According to r2SCAN+rVV10, (0001)-oriented GaN with OH (θ = 0.75) and H2O (θ = 0.25) preadsorbed on separate top Ga atoms, plus HCl adsorbed at an areal density of 3.8 × 10¹⁴ cm⁻² (cell area 1.05 nm²) (remark: a rebuilt layer, which a real surface needn't reach; from a provisional projection; the polar slab has an unscreened field; the starting surface has a lower form) has a ⟨ICOHP⟩ of intact Ga–N backbonds, after modification, surface Ga with 1 added Cl of -5.43 eV.